With r2SCAN + transition-state theory with r2SCAN vibrations, we obtain for MoSi2 in I4/mmm (stoichiometric crystal) (remark: this method missed its lab check on diffusion in compounds; may not be converged with the cell's size; a lower path may exist) a diffusion activation energy Q of Si in the c direction at 300 °C (net atomic transport, not tracer) of 3.68 eV, a log10 of the mass-transport (non-tracer) diffusion coefficient of Si along the c axis in cm²/s at 100 °C of -50.1, a log10 of the mass-transport (non-tracer) diffusion coefficient of Si along the c axis in cm²/s at 300 °C of -32.8, a log10 of the mass-transport (non-tracer) diffusion coefficient of Si along the c axis in cm²/s at 400 °C of -28.0, a pre-exponential factor of the net-transport (non-tracer) diffusion coefficient of Si along the c axis of 0.4 cm²/s and a ΔV* for Si diffusion ∥ c (net transport, not tracer) of 1.11 atomic volumes.